B1 lead telluride, (110) plane strained biaxially by -1% | GW (G0W0@PBE) | theoretical E$_{g}$ 1.05 eV [experiment: unstrained PbTe (Fm-3m): band gap 0.29 eV (bulk)]
NiZrSi$_{2}$ (space group No. 31) | DFT (PBE) | D(E) averaged from about 0.2 eV below to about 0.2 eV above E$_{F}$ 0.308 states/eV per atom
Tl6TeO6 (space group R-3), +2.25% uniaxial strain along [1-100], other dimensions held | DFT (PBE) (remark: doubtful) | conduction-band effective mass 0.46 m_e
PdLiPt$_{3}$ (space group No. 11) | DFT (PBEsol) | theoretical E$_{g}$ 0.00 eV
Ti$_{3}$Zr$_{3}$Hf$_{2}$N$_{8}$ (space group No. 10), (001) plane strained biaxially by -4.5% | SevenNet-l3i5 (machine-learned potential) | cell volume per atom 10.5 Å³/atom
GeSi$_{11}$ (space group No. 8) | DFT (PBE) (remark: doubtful: it includes the strain energy of another functional's geometry) | enthalpy of formation 0.02 eV per atom
Pb$_{2}$Si$_{3}$C$_{5}$ (space group No. 8) | PET-OMat-S (machine-learned potential) | G$_{Hill}$ 113.9 GPa | Young's modulus E in the Hill approximation 272.3 GPa
NaReO4 (space group I41/a) | WC | m$_{h}$* (harmonic average over directions) 2.961 m_e